DFT results

TlGaSe₂ [I4/mcm, No. 140] | HSE06 hybrid DFT | theoretical E_gap 1.1 eV; vs observed: TlGaSe2 (C2/c): band gap = 1.93 eV (indirect)
CaLa2O2 [I4/mmm], (100) surface, 8.2 Å film | HSE12 | theoretical E_gap 0.0 eV
Mo₂ReSSe₅ [Cm, No. 8], nanosheet, layer number N = 1 | rVV10 | theoretical E_gap 0.0 eV
HgZn₄S₃Se₂(100) slab [Imm2, No. 44], slab thickness = 5.9 Å | HISS | theoretical E_gap 3.0 eV
SrCuAs(112̄0) slab [P6̄m2, No. 187], slab thickness = 10.4 Å | r2SCAN meta-GGA | theoretical E_gap 0.2 eV
BaSr3Cu4O6 [P1] | r2SCANh | theoretical E_gap 3.1 eV
Nowotny–Juza LiZnAs(110) slab, slab thickness = 12.5 Å | r2SCAN meta-GGA | theoretical E_gap 1.3 eV; vs observed: bulk LiZnAs (F-43m): band gap = 1.5 eV (direct)
Ba₂AuCu(010) slab [Amm2, No. 38], slab thickness = 4.5 Å | r2SCAN meta-GGA | theoretical E_gap 0.0 eV